We ran r2SCAN on tetragonal ZnMgBaSi2 [I-4m2] and found that its resistivity times mean free path along worst axis is 57.0 ×10⁻¹⁶ Ω m².

When hexagonal CrTiSi [P-62m] is calculated with r2SCAN, the resistivity times mean free path along worst axis is 76.4 ×10⁻¹⁶ Ω m² and the spin polarisation of current is 13 %.

When MgHf3Zr2N6 [C2/m] is calculated with r2SCAN, the resistivity times mean free path along worst axis is 28.6 ×10⁻¹⁶ Ω m².

We ran r2SCAN on orthorhombic NiBaGe [Pnma] and found that its resistivity times mean free path along worst axis is 62.7 ×10⁻¹⁶ Ω m².